Simulation summary

OH-terminated amorphous SiO₂ (4.1 OH nm⁻²), reaction O-[C4H12NSi]* + MoOF4 → O-MoOF3* + [C4H12NSi]F at a full inhibitor layer of bis(dimethylamino)dimethylsilane (bound by SiMe2(NMe2)2 + H* → SiC4H12N* + C2H7N; 2.1 per nm²), 1.45 nm² surface unit cell by r²SCAN+rVV10 (remark: not checked against measurements; one patch of a glass that a learned potential made; the slab has a lower form) => transition-state energy (relative to the separated reactants) 0.90 eV, activation barrier (from the adsorbed state) 2.00 eV, reaction energy (from the separated reactants to the adsorbed products) -0.08 eV, reaction energy (from the separated reactants to the separated products) 0.01 eV
a-Si₃N₄ surface bearing 4.3 NH₂ groups and 4.3 NH groups per nm², reaction N-H* + Ru(EtCp)2 → N-Ru(EtCp)* + EtCpH (Ru(EtCp)2 = bis(ethylcyclopentadienyl)ruthenium) at a full inhibitor layer of dichlorodimethylsilane (bound by SiMe2Cl2 + H* → SiC2H6Cl* + HCl; 2.6 per nm²), 1.16 nm² surface unit cell by r²SCAN+rVV10 (remark: not checked against measurements; a higher saddle may lie on the way; an unconfirmed saddle; its edge-sharing tetrahedra may be unusually reactive; one patch of a glass that a learned potential made; the slab has a lower form) => transition-state energy (relative to the separated reactants) 3.41 eV, activation barrier (from the adsorbed state) 4.22 eV, shift of the transition-state energy by the inhibitor (inhibited less uninhibited surface, each at its best site) 1.79 eV